First-principles data

1. amorphous 1:3:6 indium-gallium-zinc oxide, O atom (bonded to 1 In, 1 Ga and 1 Zn; 3.34 Å from the defect) at an O vacancy with one H 4.0 Å away (charge -1; as H on metal; the missing O was bonded to 2 Ga and 2 Zn; the metals nearest to the vacant site are Ga at 1.3 Å, Zn at 1.8 Å, Zn at 2.0 Å, Zn at 3.1 Å and Ga at 3.6 Å): DFT (r2SCAN) (remark: not checked against measurements; a learned potential made the glass; metals trap two of the electrons, and in HSE06 such forms are almost never as stable as charge +1; includes a lasting rearrangement of the glass; without the cell's charged background, about 0.2 eV higher per unit of positive charge; with the core hole its sign may differ) initial-state O 1s core-level binding energy shift relative to the O average in the defect-free film -0.23 eV, initial-state contribution to the O 1s binding energy shift, referenced to the same atom with no defect present -0.04 eV
2. β-Si3N4(10-10) with 4.5 NH2 and 4.5 NH per nm², after adsorbing 6.0 HF per nm², removal of one surface atom as SiF4(g), 1.32 nm² cell: RPBE//r²SCAN+rVV10 (remark: not checked against measurements; an upper bound) E_removal (easiest site found, any ligands from the surface) 2.60 eV
3. cubic Sc2O3, Zr_Sc–Vac_O, in its lowest form at each charge: hybrid DFT (HSE06) (remark: not checked against measurements) formation energy change ΔE_form at the VBM for defect charge -1 and a -1.5% hydrostatic change in cell volume 66 meV, formation energy change ΔE_form at the VBM for defect charge -1 and a +1.5% hydrostatic change in cell volume -70 meV, formation energy shift for q = -1 at EF = EV under -2% in-plane biaxial strain on (001), energetically preferred orientation -47 meV, formation energy shift for q = -1 at EF = EV under +2% in-plane biaxial strain on (001), energetically preferred orientation -241 meV, change in defect formation energy at -1% strain under uniaxial stress along [110] for charge state -1, most favorable orientation, Fermi level at the VBM -12 meV, change in defect formation energy at +1% strain under uniaxial stress along [110] for charge state -1, most favorable orientation, Fermi level at the VBM -59 meV
4. amorphous ternary oxide containing indium and gallium in a mole ratio of 3 to 1, In atom (bonded to 5 O; 2.92 Å from the defect) at interstitial H (charge -1; as a hydroxyl; nearest metals In at 2.3 Å, In at 2.4 Å, In at 2.7 Å, In at 2.9 Å and In at 2.9 Å): HSE06 on r²SCAN geometries (remark: such values missed their lab check, which had only other elements; a learned potential made the glass; metals trap two of the electrons, and in HSE06 such forms are almost never as stable as charge +1) ¹¹⁵In quadrupolar coupling constant C_Q 211 MHz
5. the reaction TiF4(g) + 7/2 SiCl4(g) + 15/2 H2(g) → TiSi2(s) + SiHF3(g) + 1/2 SiF2(g) + 14 HCl(g): CCSD(T) with measured sublimation enthalpies and rev-vdW-DF2's formation energy of the solid reaction enthalpy at 298 K 9.13 eV
6. Si(111) with a monolayer of H in on-top sites (one per top-layer Si), one impact of a neutral 25 eV Ar atom, incident along the normal, on a line that passes 1.72 Å from H 1.5 Å above the top and 1.72 Å from Si at the top, slab at 0 K, at the moment of the greatest force on the projectile: r²SCAN molecular dynamics (remark: one trajectory, not a mean) force F exerted on the projectile 17.1 eV/Å, rNN(projectile–Si) 1.75 Å, projectile depth below the topmost host atom (negative if above) 2.40 Å, E_kin,proj 3.58 eV
7. bare Rh(111) surface, band of the antisymmetric C-H stretch of CH3 bonded to Al and Rh (2 modes per cell) at the reacting site before the step Cl* + AlMe2* → AlMe2Cl (earlier: AlMe2Cl monomer dissociates at its bond to Cl), 1.0 nm² cell: rev-vdW-DF2 mean length of the bonds involved in the stretch 1.106 Å
8. Ru-site Ti at the commensurate RuAl(110)/3C-SiC(111) heterointerface, Si-terminated on the SiC side, one solute atom per 1.64 nm², matched at 13:20 surface cells, rotated by 16.1°, SiC strained by 0.8% and -1.3%: DFT (r2SCAN) (remark: this method missed its lab check; an idealized interface, with no sites tried inside the SiC; the host has moments that may be an artifact; includes a transfer of charge that parted faces wouldn't have) Rice-Wang strengthening energy per solute atom (positive = strengthening, negative = embrittling), solute remaining on the SiC surface 0.80 eV, shift in the work of separation per unit interface area due to segregation, for cleavage leaving the solute on SiC 0.08 J m-2
9. AlH adsorbed on θ-CuAl2(101) (Al/Cu-terminated): r²SCAN+rVV10//rev-vdW-DF2 (remark: the same calculation in rev-vdW-DF2 missed its lab check) energy of formation from Al(s) and H2(g) -0.01 eV
10. a shorted capacitor of tetragonal (P4mm) PbTiO3 (001) between Co-ended CoAl(001) electrodes, 16 cation planes thick, ending in TiO2 below and PbO above, CsCl-type CoAl strained to fit the film, abrupt single-domain model, polarized away from the top interface: LDA on r²SCAN+rVV10 geometries (remark: the same calculation in HSE06 missed its lab check; sensitive to spin; carriers spilled into the film in r2SCAN+rVV10, so barriers and fields reflect a pinned band edge, not the interface) electron barrier height for polarization directed away from the interface 0.50 eV, φBn at the interface where P points from the film into the electrode -0.36 eV, hole barrier Φh at the interface with negative bound polarization charge 1.10 eV, hole barrier height for polarization directed toward the interface 1.96 eV
11. (44-81) twin boundary in WC-type TaN: DFT (r2SCAN) (remark: a lower structure may exist) r_void,max (void center to nearest nucleus) 2.20 Å
12. a shorted capacitor of wurtzite Al0.67Sc0.33N (0001) between Al(111) electrodes, 8 cation planes thick, ordered alloy with zigzag chains of the rarer cation, fcc Al strained to fit the film, abrupt single-domain model, polarized from bottom to top, with one N vacancy in the outermost layer at the bottom interface, one per 55 Å², neutral cell, planes counted from the interface that the polarization points away from: r²SCAN+rVV10 (remark: not checked against measurements; an electrode reconstructed) LDOS at EF (cation plane 1) 0.050 per eV per cation, LDOS at EF (cation plane 2) 0.0049 per eV per cation, LDOS at EF (cation plane 3) 0.00076 per eV per cation, LDOS at EF (cation plane 4) 0.00013 per eV per cation, LDOS at EF (cation plane 5) 0.00016 per eV per cation, LDOS at EF (cation plane 6) 0.00089 per eV per cation
13. polar orthorhombic (Pca21) Hf0.5Zr0.5O2 with Al on 3.12% of the cation sites, Sc on 3.12% of the cation sites and compensating vacancies on 1.56% of the O sites, stress-free, one quasi-random Hf15Zr15AlScO63 cell, uniform polarization reversal with oxygen crossing the cation planes, through Pbcm: DFT-LDA (remark: not checked against measurements) polarization reversal barrier 133.6 meV per formula unit, total energy change on polarization reversal with the dopant configuration frozen -0.1 meV per formula unit, switched charge density along c divided by two (Ps) 69.7 μC/cm²
14. an α-In2Se3-type monolayer of AlGaS2Se (S-Al-Se-Ga-S from the bottom), relaxed from a polar start, fourfold metal below and sixfold above: HSE06 on r²SCAN+rVV10 geometries (remark: not checked against measurements; another form is lower than the polar one) P_2D (out of plane, positive upward) -15.49 pC/m, out-of-plane electrostatic potential difference Δφ, vacuum above minus below -1.750 V
15. (100)-oriented Si0.5Ge0.5 with a 2×1 surface whose dimer atoms each carry one H, etch step (*Si)GeF3 + HF(g) + H2O(g) → *SiH + GeF4(g) + H2O(g) (HF breaking the last Ge-Si back bond, with H2O as the proton's relay; once the site has reacted with 2 HF), at the Ge that starts bonded to F at 1.73, F at 1.75, F at 1.75 and Si at 2.39 Å, whose 2.39 Å bond breaks, 1.22 nm² cell: HSE06-D3(BJ)//r²SCAN+rVV10 with a ωB97M-V cluster correction (remark: r2SCAN+rVV10 missed its lab check on barriers; a lower path may exist; may include the relief of strain in an etched pit; one random arrangement of the alloy) reverse barrier from the adsorbed products 2.44 eV
16. a-Zr2Al2O7, reaction Zr-O + H2 → Zr-H + H-O of one molecule with one Zr-O bond, mean over 3 typical bonds: rev-vdW-DF2 on r²SCAN+rVV10 geometries (remark: barely checked against measurements; a learned potential made the glass; probably about 0.2 eV too low, to judge by coupled cluster on molecules; the search is unsure in glasses with a metal; at some sites the attacked bond doesn't fully break; at some sites a higher saddle may lie on the way) energy of the transition state with respect to the separated reactants (free molecule and glass) 2.44 eV
17. InGaZnO4 in No. 10, Li_Zn–Sn_Ga, Ga and Zn ordered in rows, charge +1, spin 1/2, about C1 symmetry, nucleus: Sn with 5 O at 1.96 to 2.08 Å, part of the defect, 4.14 Å from the atom with the most spin: hybrid DFT (HSE06) spin-up minus spin-down electron count in the atom's Voronoi cell 0.000 electrons
18. intermediate complex in the ligand exchange CuI + Al(CH3)2Cl → CuCl + Al(CH3)2I in the gas phase, singlet, with both the old and the new bonds: ωB97X-D3(BJ) Al–I distance (bond formed in the reaction) 2.76 Å, Mayer bond order of the Al–I bond formed in the reaction 0.47
19. Al-terminated NiAl(100) slab with H substituted at one Al site 5.7 Å below the surface, H sits at the side of the vacancy, whose formation is included: BEEF-vdW on rescaled rev-vdW-DF2 geometries (remark: the same calculation in rev-vdW-DF2 missed its lab check on pure metals; the clean slab may be magnetic) substitution energy of H for Al, H from gaseous ½ H2, Al returned to solid Al 2.79 eV
20. La/F co-substituted polar orthorhombic ZrO2, La at 6.25% of the cation sublattice and F at 3.12% of the anion sublattice, stress-free, one quasi-random Zr30La2O62F2 cell, uniform polarization reversal through the tetragonal structure: DFT (PBEsol) (remark: not checked against measurements) polarization reversal barrier 35.8 meV per formula unit, total energy change on polarization reversal with the dopant configuration frozen 12.0 meV per formula unit, switched charge density along c divided by two (Ps) 48.2 μC/cm²
21. (101) surface of α-cristobalite SiO2 with 4.9 Q³ silanols/nm², band of the O-H stretch of hydrogen-bonded OH bonded to Si (one mode per cell) at the reacting site after the step Zr-O-H* + HfCl4 → Zr-O-HfCl3* + HCl (earlier: ZrCl4 binds at O-H and loses Cl as HCl, then H2O replaces the grafted group's Cl with OH, releasing HCl (three times)), 1.6 nm² cell: r²SCAN+rVV10 (remark: the product may have lower forms) mean length of the bonds involved in the stretch 0.973 Å, interatomic force constant along the bond axis, from the Cartesian Hessian 43.7 eV/Å², H···O H-bond distance 1.89 Å
22. P42/nmc tetragonal Hf0.5Zr0.5O2:(Al,H), Al on 3.12% of cation sites, H on 1.56% of anion sites, stress-free, one quasi-random Zr16Hf15AlO63H cell: DFT (PBEsol) (remark: not checked against measurements; the cell is held, and may deform if free) mean high-frequency relative permittivity 5.35
23. amorphous Ga-Zn oxide (Ga:Zn = 1:2), Zn atom (bonded to 4 O; 2.62 Å from the defect) at an O vacancy holding two H (charge +2; as one H on metal and a hydroxyl; the missing O was bonded to 2 Ga and 1 Zn; nearest metals Ga at 1.9 Å, Ga at 1.9 Å, Ga at 2.9 Å, Zn at 3.0 Å and Zn at 3.3 Å): LAK on r²SCAN geometries (remark: such values missed their lab check; a learned potential made the glass; the sign means little, as η is near 1) QCC C_Q for Zn-67 28.5 MHz
24. pristine (-111) facet of monoclinic-phase ZrO2, ordered monolayer of the alcohol C10H5F17O (R-OH → RO* + H*, R = 1H,1H,2H,2H-perfluorodecyl, H* on a surface anion): BEEF-vdW on rev-vdW-DF2 geometries (remark: not checked against measurements; a small difference, which magnifies errors; at one density or more, protons moved, so the layer isn't quite the equation's product) differential reaction energy per molecule from 2.25 to 3.38 molecules/nm² (negative = favorable) -1.4 eV
25. sapphire (Al2O3), point defect C_O, net spin 1 μB at charge -1 and 0 μB at charge -2, in a metastable form at charge -1: HISS (remark: from an extrapolated curve; such barriers missed their lab check, and real ones can be far lower) classical hole capture barrier at charge -2 from the configuration coordinate diagram 2.29 eV
26. rutile SnO2 in No. 136, point defect Os_Sn, net spin 0 μB at charge +2 and 1 μB at charge +1, in a metastable form at charge +1: DD-r²SCAN (remark: a lower electronic state was found) generalized coordinate change ΔQ, charge states +2/+1 1.77 amu^½ Å, largest atomic displacement between the +2 and +1 charge states 0.11 Å
27. H2O adsorbed on Si-terminated TaSi2(10-12) precovered with 11.8 O per nm², 1.53 nm² cell: RPBE//rev-vdW-DF2 (remark: the same calculation in rev-vdW-DF2 missed its lab check on clean surfaces; the surface itself rearranges; the layer rearranges into a lower form than its reference) adsorption energy E_ads (negative = bound) -0.52 eV, change in adsorption energy relative to the clean surface (positive = weaker binding) -0.46 eV
28. reaction Ru(CH2CHCHCH2)(PhEt)* → Ru(PhEt)* + CH2CHCHCH2* on Ru(0001) precovered with 7.5 CO per nm², 1.59 nm² cell, PhEt: ethylbenzene: harmonic transition-state theory on optB88-vdW//rev-vdW-DF2 (remark: the same calculation in rev-vdW-DF2 missed its lab check on clean surfaces' barriers; an adsorbate's ring lies on the surface, and has nearly left its metal; an adsorbed state may be short-lived; a lower path may have been missed; only an estimate, as no saddle converged; may be too fast, as any rise to the separated fragments isn't counted) decadic logarithm of the forward rate coefficient in s⁻¹ at 200 °C 1.5, decadic logarithm of the forward rate coefficient in s⁻¹ at 300 °C 4.3, decadic logarithm of the forward rate coefficient in s⁻¹ at 400 °C 6.3
29. β-Ga2O3 in C2/m, K on Ga's site, charge -1, spin 1/2, on the Ga site with 6 O at a mean 2.00 Å, about C1 symmetry, nucleus: K with 7 O at 2.29 to 2.99 Å, part of the defect, 2.35 Å from the atom with the most spin: DD-PBE0 on HSE06 geometries (remark: this charge is never the stable one; the isotropic part lacks core polarization) isotropic ³⁹K hyperfine coupling a 9.40 MHz, anisotropic ³⁹K hyperfine constant b (A∥ = a + 2b) 4.84 MHz
30. the first transition state in the aqueous cleavage of the Si-N bond of SiF3-NHCH3 (a cluster model of SiCN) by HF, 3 further explicit waters, etchant at 1 mol/L, associative path; at this point: Si-F forms and 2 H transfers: ωB97M-V/SMD//B3LYP-D4 Si–N(leaving group) Wiberg bond index 0.82, intrinsic atomic orbital (IAO) charge on the Si center 2.03 e, intrinsic atomic orbital (IAO) charge of the departing nitrogen -0.88 e, WBI(Si–F, forming) 0.16
31. zinc blende AlAs in No. 216, Be_Al–H_i, charge 0, atom: As with 1 Be at 2.23 Å and 3 Al at 2.46 Å, 2.2 Å from the defect: DFT (r2SCAN) ground-state partial charge on arsenic from Bader analysis -2.02 e, shift in the QTAIM atomic charge of As from its value in the defect-free crystal -0.03 e
32. Bi-substituted AlN (P63mc, N-site dopant fraction 2.78%, dopant concentration 1.3×10²¹ cm⁻³), periodic array of neutral dopants, at the undoped r2SCAN lattice, no spin-orbit coupling: LAK on r²SCAN geometries (remark: the same calculation in HSE06 missed its lab check; other states lie between the host-like edges) calculated bandgap shift upon doping, measured between the host-like band edges -0.002 eV